copper indium sulfide CuInS<sub>2</sub> [P3m1, no. 156] by HSE06 → theoretical bandgap 0.00 eV [observed: CuInS2 (chalcopyrite, I-42d): band gap = 1.5 eV (298 K)]
Sc<sub>4</sub>SbTe<sub>4</sub> [C2/m, no. 12] by r²SCAN → volume per atom 28.0 Å³ per atom